DFT results

When p-type carriers in monoclinic SrAgScTe3 in No. 11 is calculated with r2SCAN + spin-orbit coupling (remark: The undoped crystal's own electrons and holes change the coefficient by 10 μV/K or more up to 10¹⁸ per cm³ at 600 K and up to 10¹⁹ at 900 K, and the second set's often at heavier doping and lower temperature too. Those values hang on the gap, and on giving electrons and holes the same relaxation time. r2SCAN usually makes a gap too narrow. HSE06 gives these bands a gap of 0.81 eV), the Seebeck coefficient at room temperature and a carrier concentration of 1e+18 cm⁻³ is 401 μV/K, the Seebeck coefficient at room temperature and a carrier concentration of 1e+19 cm⁻³ is 213 μV/K, the Seebeck coefficient at room temperature and a carrier concentration of 1e+20 cm⁻³ is 81 μV/K and the Seebeck coefficient at room temperature and a carrier concentration of 1e+21 cm⁻³ is 28 μV/K.